DFT results

We ran r2SCAN+rVV10 on melt-quenched amorphous Si–Y–O–N (28.1 at.% Si, 8.4 at.% Y, 52.7 at.% O and 10.8 at.% N) (remark: a learned potential made the glass) and found that its vibrational specific heat (harmonic, T = 500 K) is 0.794 J g⁻¹ K⁻¹ and its vibrational specific heat (harmonic, T = 600 K) is 0.841 J g⁻¹ K⁻¹.
We ran DFT-HSE06 on Fe on Si's site in amorphous Si3N4 (remark: this method missed its lab check in oxides; a learned potential made the glass; only 3 of 6 sites gave a value) and found that its spread (1σ) across sites of the vertical defect level above Ev for charge 0 to -1 is 0.12 eV.